InAl4P3As2 (I-4m2)
functional: DFT (PBEsol)
polycrystalline shear wave velocity: 3.364 km/s
θD from elastic constants: 396.6 K

Fe2PtPd (P4/mmm), +2.4% biaxial strain in the (001) plane
functional: DFT-LDA
volume per atom: 13 Å³ per atom

Li2O (Fm-3m)
functional: HSE06 hybrid DFT
calculated Eg^dir: 7.058 eV

SrCdO2 (R-3m)
functional: r2SCAN meta-GGA
remark: doubtful
hole effective mass mh* harmonically averaged over directions: 1.024 m_e

Au3TaTe4 (P-43m)
functional: DFT (PBEsol)
remark: doubtful: two programs disagree under PBEsol
formation energy from the elements: -0.2 eV/atom

BaCd2AgGe (I4mm)
functional: BEEF-vdW
remark: doubtful: it includes the strain energy of another functional's geometry
formation energy from the elements: -0.3 eV/atom

In3P2N (Imm2)
functional: HSE06 hybrid DFT
calculated VBM–CBM gap: 0.2 eV

La2CoRh2Ni (C2/m), uniaxial ε_[010] = +1.6%, ε⊥ = 0
functional: r2SCAN meta-GGA
lowest q = 0 optical phonon frequency ν_opt (minus sign if imaginary): 81.90 cm⁻¹

Sc4SSe3Te2 (R3m)
functional: HSE06+D3(BJ)
formation energy from the elements: -1.8 eV/atom

Cu2SiS3 (Cmc21)
functional: DFT (PBEsol)
remark: without LO-TO splitting
maximum zone-center phonon frequency (no LO-TO splitting): 542 cm⁻¹

ErFe2Si2 (I4/mmm), -2% equibiaxial strain in (001)
functional: WC
remark: doubtful
mean density of states in a window of roughly ±0.2 eV centred on EF: 4.153 states/eV per atom

PbSn2Te3 (Immm)
functional: HLE17
calculated VBM–CBM gap: 0.8 eV

CdBi2Te2Se2 (C2), fixed CdIn2Te2Se2 cell
functional: r²SCAN-L
calculated VBM–CBM gap: 0.6 eV

PbB2HfO6 (R-3)
functional: r2SCAN meta-GGA
me*: 0.70 m_e

Pb3CaTe4 (Cmmm)
functional: PET-MAD-S 1.6 (machine-learned potential)
remark: without LO-TO splitting
maximum zone-center phonon frequency (no LO-TO splitting): 155 cm⁻¹

ordered In0.375Ga0.625As (P3m1)
functional: PET-OMat-S (machine-learned potential)
average lattice thermal conductivity at 300 K: 11.43 W/m-K
in-plane (⊥ c) lattice thermal conductivity at 300 K: 13.16 W/m-K
phonon thermal conductivity along the c-axis at 300 K: 7.957 W/m-K
mean phonon thermal conductivity κph at 300 K, excluding phonon-isotope scattering: 11.52 W/m-K

Zr2Zn2GaSn (P-6m2)
functional: HSE06 hybrid DFT
mean density of states in a window of roughly ±0.2 eV centred on EF: 0.232 states/eV per atom
arithmetic mean of the Voigt and Reuss shear moduli: 64.41 GPa
Young's modulus (Voigt–Reuss–Hill average): 162.1 GPa
elastic modulus C11: 194.8 GPa
elastic modulus C12: 73.15 GPa
elastic modulus C13: 79.70 GPa

AlBNP (Pmm2), uniaxial strain ε = +2.4% along [001]
functional: DFT (PBEsol)
volume per atom: 11 Å³ per atom

MgGa2 (R32)
functional: DFT-LDA
formation energy from the elements: 0.0 eV/atom
measured: MgGa2 (phase not stated): formation enthalpy -27.72 kJ/mol (derived from measured fusion and liquid mixing enthalpies, fusion and mixing calorimetry)

CsKSeS (P3m1)
functional: rMS-RPBEl
hole effective mass mh* harmonically averaged over directions: 3.665 m_e

ordered InP0.8Sb0.2 (I-4m2)
functional: r2SCAN meta-GGA
lattice parameter along the a axis: 4.271 Å
c lattice constant: 30.12 Å
density ρ: 4.954 g/cm3
mean NN distance: 2.596 Å

AuPO4 (C2/c)
functional: rVV10
remark: doubtful: it relaxed to a cell whose proportions differ from the given one's by over 8%
calculated VBM–CBM gap: 1.8 eV

La2AuCuGe2 (P-6m2)
functional: SOGGA
volume per atom: 22 Å³ per atom

W2PtRu (Amm2)
functional: r2SCAN meta-GGA
mean density of states in a window of roughly ±0.2 eV centred on EF: 0.812 states/eV per atom